DFT results

Compound & Space group & Case & expt. & Functional & Remark & Result \\
\hline
InScSi2O7 & Imma, #74 & - & - & LAK & - & calculated energy gap 3.78 eV \\
WPtTe4 & R-3m, #166 & - & - & revTPSS & doubtful: it includes the strain energy of another functional's geometry & enthalpy of formation -0.03 eV/atom \\
InAgTe2 & I-42d, #122 & under 2 GPa & InAgTe2 (I-42d) at ambient pressure: smallest direct gap = 1.12 eV (300 K, absorption) & hybrid DFT (HSE06) & - & calculated minimum direct energy gap 1.091 eV \\
FeSbP & Pmn2_1, #31 & - & - & rSCAN & - & near-Fermi-level density of states (DOS, window half-width ≈ 0.2 eV) 0.200 states/eV per atom \\
SnHgCu2S3Se & Cm, #8 & - & - & TPSS & doubtful: it includes the strain energy of another functional's geometry & enthalpy of formation -0.23 eV/atom \\
Al3NiTi2 & R-3m, #166 & - & - & MACE-MPA-0 (machine-learned potential) & - & volume per atom 14.8 A^3/atom \\
WMo2Ni & R-3m & - & - & r2SCAN+rVV10 & - & near-Fermi-level density of states (DOS, window half-width ≈ 0.2 eV) 0.864 states/eV per atom; average Fermi velocity 4.496 10⁵ m/s \\
AlLuZnSe4 & I-4, #82 & - & - & DFT-PBEsol & doubtful & electron effective mass 0.42 mₑ \\